DFT results

Within r2SCAN+SOC, ordered InAs0.25Sb0.75 (space group P3m1, #156) (remark: doubtful: it includes the strain energy of another functional's geometry) is found to have a formation enthalpy of -0.26 eV/atom.
Within DFT (PBEsol), PdIrO4 (space group Cmmm, #65) is found to have a computed energy gap of 0.00 eV.
In3Na2Br5 (space group C2/m, #12) was studied in WC, where its computed energy gap equals 1.81 eV.
SnPt4Si3S4 (space group P1, #1) was studied in LAK (remark: doubtful: it includes the strain energy of another functional's geometry), where its formation enthalpy equals -0.70 eV/atom.
Within PET-OMAD-S (machine-learned potential), Rb2LuGaBrCl5 (space group P1) (remark: doubtful) is found to have a bulk modulus K of 22 GPa.
Within HSE03, Hf3VC4 (space group Pm-3m) is found to have an atomic volume of 11.6 A^3/atom.
Within evGW0@PBEsol, YSeO3F (space group P21/m) (+1.5% uniaxial strain along [100], other dimensions held) is found to have a computed energy gap of 6.79 eV.
Within DFT (PBEsol), Ta2NbHfC4 (space group P2/m, #10) is found to have a θD^el of 619.1 K.